DFT results

- non-crystalline Ga-Zn oxide of metal composition Ga:Zn = 2:1, O atom (bonded to 1 Ga and 3 Zn; 3.37 Å from the defect) at interstitial H (charge +1; as a hydroxyl; nearest metals Ga at 2.4 Å, Ga at 2.5 Å, Zn at 2.8 Å, Zn at 2.9 Å and Zn at 3.3 Å): r2SCAN (remark: such values missed their lab check; a learned potential made the glass; includes a lasting rearrangement of the glass) ¹⁷O quadrupolar coupling constant C_Q 2.55 MHz, EFG tensor asymmetry 0.44
- amorphous InGaZnO_x (In/Ga/Zn molar ratio 1/1/4), O atom (bonded to 1 In, 1 Ga and 1 Zn; 3.46 Å from the defect) at interstitial H (charge -1; as H on metal; nearest metals In at 1.8 Å, In at 2.0 Å, Zn at 3.0 Å, Zn at 3.0 Å and Zn at 3.2 Å): HSE06 on r2SCAN geometries (remark: such values missed their lab check; a learned potential made the glass; usually not the lowest form at this charge; includes a lasting rearrangement of the glass) ¹⁷O quadrupolar coupling constant C_Q 5.08 MHz
- amorphous InGaZnO4 of low density (5.24 g/cm³), O atom (bonded to 1 In, 1 Ga and 1 Zn; 3.19 Å from the defect) at an O vacancy (charge +2; the missing O was bonded to 1 In and 2 Ga; nearest metals Ga at 1.9 Å, Ga at 2.2 Å, In at 2.7 Å, Ga at 3.2 Å and Zn at 3.5 Å): LAK on r2SCAN geometries (remark: such values missed their lab check; a learned potential made the glass) ¹⁷O quadrupolar coupling constant C_Q 3.62 MHz
- amorphous InGaZnO_x (In/Ga/Zn molar ratio 3/1/2), O atom (bonded to 2 In and 1 Ga; 3.76 Å from the defect) at interstitial H (charge -1; as a hydroxyl; nearest metals In at 2.6 Å, In at 2.7 Å, In at 3.0 Å, In at 3.0 Å and In at 3.1 Å): LAK on r2SCAN geometries (remark: such values missed their lab check; a learned potential made the glass; the structure isn't a minimum in HSE06; it may ionize in a larger cell; metals trap two of the electrons, and in HSE06 such forms are almost never as stable as charge +1; includes a lasting rearrangement of the glass) ¹⁷O quadrupolar coupling constant C_Q 3.05 MHz
- amorphous InGaZnO_x (In/Ga/Zn molar ratio 2/1/3), O atom (bonded to 1 Ga and 2 Zn; 3.12 Å from the defect) at an O vacancy (charge 0; the missing O was bonded to 2 In, 1 Ga and 1 Zn; nearest metals In at 1.9 Å, In at 2.2 Å, Ga at 2.4 Å, Zn at 3.0 Å and Zn at 3.4 Å): r2SCAN (remark: such values missed their lab check; a learned potential made the glass; includes a lasting rearrangement of the glass) ¹⁷O quadrupolar coupling constant C_Q 2.94 MHz, EFG tensor asymmetry 0.54
- amorphous InGaZnO_x (In/Ga/Zn molar ratio 10/1/1), O atom (bonded to 3 In; 2.96 Å from the defect) at an O vacancy holding one H (charge -1; as H on metal; the missing O was bonded to 3 In; nearest metals In at 2.1 Å, In at 2.2 Å, In at 2.4 Å, Ga at 2.9 Å and In at 3.5 Å): HSE06 on r2SCAN geometries (remark: such values missed their lab check; a learned potential made the glass; it may ionize in a larger cell; metals trap two of the electrons, and in HSE06 such forms are almost never as stable as charge +1; includes a lasting rearrangement of the glass) ¹⁷O quadrupolar coupling constant C_Q 5.95 MHz
- amorphous InGaZnO_x (In/Ga/Zn molar ratio 2/1/2), O atom (bonded to 2 In and 1 Ga at 1.86 to 2.08 Å), no defects, quench #2: r2SCAN with semicore states (remark: such values missed their lab check; a learned potential made the glass) ¹⁷O quadrupolar coupling constant C_Q 5.98 MHz
- amorphous InGaZnO_x (In/Ga/Zn molar ratio 4/2/3), O atom (bonded to 2 In, 1 Ga and 1 Zn; 3.47 Å from the defect) at interstitial H (charge -1; as a hydroxyl; nearest metals In at 2.6 Å, In at 2.7 Å, In at 2.8 Å, In at 2.8 Å and Zn at 3.1 Å): LAK on r2SCAN geometries (remark: such values missed their lab check; a learned potential made the glass; it may ionize in a larger cell; metals trap two of the electrons, and in HSE06 such forms are almost never as stable as charge +1; includes a lasting rearrangement of the glass) ¹⁷O quadrupolar coupling constant C_Q -2.06 MHz
- non-crystalline In-Ga oxide of metal composition In:Ga = 1:5, O atom (bonded to 2 In and 2 Ga; 2.47 Å from the defect) at an O vacancy holding two H (charge 0; as two H on metals; the missing O was bonded to 1 In and 3 Ga; nearest metals Ga at 2.1 Å, Ga at 2.1 Å, In at 2.3 Å, Ga at 2.8 Å and In at 3.5 Å): r2SCAN (remark: such values missed their lab check; a learned potential made the glass) ¹⁷O quadrupolar coupling constant C_Q -3.29 MHz, EFG tensor asymmetry 0.81
- amorphous InGaZnO_x (In/Ga/Zn molar ratio 5/1/3), O atom (bonded to 3 In; 3.15 Å from the defect) at interstitial H (charge +1; as a hydroxyl; nearest metals In at 2.6 Å, Zn at 2.6 Å, In at 2.6 Å, In at 2.6 Å and In at 2.7 Å): r2SCAN (remark: such values missed their lab check; a learned potential made the glass) ¹⁷O quadrupolar coupling constant C_Q -2.73 MHz, EFG tensor asymmetry 0.83
- amorphous In-Ga-Zn oxide (In:Ga:Zn = 1:1:2), O atom (neighbours Ga at 1.88 Å (which has 4 O), Zn at 1.99 Å (5 O), Zn at 2.18 Å (4 O), In at 2.23 Å (6 O); 2.59 Å from the defect) at interstitial H (charge -1; as H on metal; nearest metals Zn at 1.7 Å, In at 2.1 Å, Zn at 2.3 Å, Ga at 2.6 Å and In at 3.2 Å): LAK on r2SCAN geometries (remark: such values missed their lab check; a learned potential made the glass; usually not the lowest form at this charge) ¹⁷O quadrupolar coupling constant C_Q 2.75 MHz, EFG tensor asymmetry 0.76
- amorphous InGaZnO_x (In/Ga/Zn molar ratio 1/3/2), O atom (bonded to 2 Ga and 1 Zn; 3.27 Å from the defect) at an O vacancy (charge +2; the missing O was bonded to 1 In, 1 Ga and 1 Zn; nearest metals Zn at 1.7 Å, Ga at 2.0 Å, In at 2.3 Å, Ga at 2.6 Å and Ga at 2.8 Å): LAK on r2SCAN geometries (remark: such values missed their lab check; a learned potential made the glass) ¹⁷O quadrupolar coupling constant C_Q 4.31 MHz
- non-crystalline In-Zn oxide of metal composition In:Zn = 1:1, O atom (bonded to 3 In and 1 Zn; 2.63 Å from the defect) at an O vacancy (charge 0; the missing O was bonded to 4 In; nearest metals In at 1.9 Å, In at 2.1 Å, In at 2.2 Å, In at 2.4 Å and Zn at 3.5 Å): LAK on r2SCAN geometries (remark: such values missed their lab check; a learned potential made the glass; it may ionize in a larger cell) ¹⁷O quadrupolar coupling constant C_Q 2.41 MHz
- amorphous In-Ga-Zn oxide (In:Ga:Zn = 1:2:1), O atom (bonded to 3 In and 1 Zn; 3.38 Å from the defect) at an O vacancy holding one H (charge -1; as H on metal; the missing O was bonded to 3 Ga; nearest metals In at 1.6 Å, Zn at 1.7 Å, In at 2.6 Å, Ga at 2.7 Å and Zn at 3.9 Å): r2SCAN (remark: such values missed their lab check; a learned potential made the glass; metals trap two of the electrons, and in HSE06 such forms are almost never as stable as charge +1) ¹⁷O quadrupolar coupling constant C_Q -2.38 MHz, EFG tensor asymmetry 0.85
- amorphous InGaZnO_x (In/Ga/Zn molar ratio 5/1/6), O atom (bonded to 2 In and 2 Zn; 3.06 Å from the defect) at an O vacancy (charge 0; the missing O was bonded to 1 In, 1 Ga and 1 Zn; nearest metals Zn at 1.5 Å, Ga at 1.7 Å, In at 2.7 Å, Zn at 3.2 Å and Zn at 3.4 Å): LAK on r2SCAN geometries (remark: such values missed their lab check; a learned potential made the glass; it may ionize in a larger cell) ¹⁷O quadrupolar coupling constant C_Q 2.40 MHz
- amorphous InGaZnO_x (In/Ga/Zn molar ratio 1/3/6), O atom (bonded to 1 In, 2 Ga and 1 Zn; 2.71 Å from the defect) at interstitial H (charge +1; as a hydroxyl; nearest metals Ga at 2.4 Å, Zn at 2.4 Å, Ga at 2.6 Å, In at 2.9 Å and Ga at 3.1 Å): LAK on r2SCAN geometries (remark: such values missed their lab check; a learned potential made the glass) ¹⁷O quadrupolar coupling constant C_Q 2.32 MHz
- amorphous In-Ga oxide (In:Ga = 1:1), O atom (bonded to 3 In at 2.10 to 2.18 Å), defect-free, quenched sample 4: HSE06 on r2SCAN geometries (remark: such values missed their lab check; a learned potential made the glass) ¹⁷O quadrupolar coupling constant C_Q 6.02 MHz
- non-crystalline In-Zn oxide of metal composition In:Zn = 5:1, O atom (bonded to 3 In and 1 Zn at 2.08 to 2.20 Å), no defects, quench #2: r2SCAN with semicore states (remark: such values missed their lab check; a learned potential made the glass) ¹⁷O quadrupolar coupling constant C_Q 5.14 MHz
- amorphous InGaZnO_x (In/Ga/Zn molar ratio 2/1/1), O atom (bonded to 2 In and 1 Ga; 2.95 Å from the defect) at an O vacancy holding two H (charge +2; as one H on metal and a hydroxyl; the missing O was bonded to 4 In; nearest metals In at 2.0 Å, In at 2.3 Å, In at 2.4 Å, In at 2.7 Å and In at 3.6 Å): LAK on r2SCAN geometries (remark: such values missed their lab check; a learned potential made the glass) ¹⁷O quadrupolar coupling constant C_Q 5.44 MHz
- amorphous Ga-Zn oxide (Ga:Zn = 1:2), O atom (bonded to 3 Zn; 3.21 Å from the defect) at an O vacancy holding two H (charge 0; as two H on metals; the missing O was bonded to 1 Ga and 3 Zn; nearest metals Zn at 1.6 Å, Ga at 1.9 Å, Zn at 1.9 Å, Zn at 3.0 Å and Zn at 3.2 Å): HSE06 on r2SCAN geometries (remark: such values missed their lab check; a learned potential made the glass) ¹⁷O quadrupolar coupling constant C_Q 2.31 MHz
- amorphous Ga-Zn oxide (Ga:Zn = 1:5), O atom (bonded to 3 Zn; 3.15 Å from the defect) at interstitial H (charge -1; as a hydroxyl; nearest metals Ga at 2.4 Å, Zn at 2.5 Å, Zn at 2.5 Å, Zn at 2.6 Å and Zn at 3.0 Å): LAK on r2SCAN geometries (remark: such values missed their lab check; a learned potential made the glass; it may ionize in a larger cell; metals trap two of the electrons, and in HSE06 such forms are almost never as stable as charge +1; includes a lasting rearrangement of the glass) ¹⁷O quadrupolar coupling constant C_Q 3.80 MHz
- amorphous In2O3 (a-In2O3), O atom (bonded to 4 In; 2.71 Å from the defect) at an O vacancy holding one H (charge +1; as H on metal; the missing O was bonded to 4 In; nearest metals In at 2.0 Å, In at 2.1 Å, In at 2.4 Å, In at 2.4 Å and In at 3.7 Å): r2SCAN (remark: such values missed their lab check; a learned potential made the glass) ¹⁷O quadrupolar coupling constant C_Q 2.10 MHz, EFG tensor asymmetry 0.87
- amorphous InGaZnO_x (In/Ga/Zn molar ratio 1/4/1), O atom (bonded to 3 Ga; 3.87 Å from the defect) at interstitial H (charge -1; as H on metal; nearest metals Ga at 1.6 Å, Ga at 1.7 Å, Ga at 2.9 Å, Ga at 3.1 Å and Ga at 3.2 Å): HSE06 on r2SCAN geometries (remark: such values missed their lab check; a learned potential made the glass; usually not the lowest form at this charge) ¹⁷O quadrupolar coupling constant C_Q 4.69 MHz
- amorphous InGaZnO_x (In/Ga/Zn molar ratio 3/1/1), O atom (bonded to 2 In, 1 Ga and 1 Zn; 3.44 Å from the defect) at an O vacancy (charge +2; the missing O was bonded to 1 In and 3 Zn; nearest metals Zn at 2.2 Å, Zn at 2.6 Å, In at 2.7 Å, Zn at 2.7 Å and Zn at 3.3 Å): r2SCAN (remark: such values missed their lab check; a learned potential made the glass) ¹⁷O quadrupolar coupling constant C_Q 2.69 MHz, EFG tensor asymmetry 0.50